Within r2SCAN+rVV10, Ba2PaBr8 (C2/m, no. 12) is found to have a conduction-band effective mass of 5.80 m₀.

Ca3EuN2I2 (Pm, no. 6) was studied in DFT (r2SCAN), where its conduction-band effective mass equals 0.68 m₀.

Within r2SCAN shifted to the HSE06 gap, Ag2CoV2S6 (C2/m) is found to have a c-axis refractive index at 589 nm of 2.67, a n(589 nm) for E ⊥ bc of 3.20 and a refractive index for 589 nm light polarised parallel to the b-axis of 3.90.

KVSbI6 (P312, no. 149) was studied in r2SCAN+U+rVV10, where its electron eff. mass (ab plane) equals 1.4 m₀ and its effective electron mass in the c direction equals 0.84 m₀.